Compound, Symmetry, Theory, Remark, Result
trigonal HfTi2GeC4, P3m1, PET-OMat-S (machine-learned potential), without LO-TO splitting, highest Γ-point phonon frequency 686 cm⁻¹
Ga4NAs2Bi, I-42m, r²SCAN, -, volume 20.9 Å^3/atom